Computed values

Task: estimate the rVV10 result for SnMo₃S₇Te [P3m1].
Answer: heat of formation -0.60 eV/atom

Q: What does HISS give for the (110) surface of BaScAgS2Se [Cmcm] (7.7 Å film)?
A: The calculated electronic band gap is 3.25 eV.

Task: estimate the HSE06 result for barium at the lanthanum position (Ba(La)) (next to 2 As, 1 Sb and 3 Te) in La₆Sb₂AsTe₃ [P1̄] (1 out of 18).
Answer: N(E) within ~0.4 eV of EF 0.330 states/eV per atom

Task: estimate the PBEsol0 result for a neutral missing potassium atom (V(K)) in PdKH [Cmcm] (supercell size: 36 atoms) (remark: doubtful: the run may have ended in a false, metastable or unconverged electronic or spin state).
Answer: calculated widest band gap in the vicinity of the Fermi level 1.338 eV, net spin magnetization integrated over the cell 0.999 μB and largest on-site spin moment 0.146 μB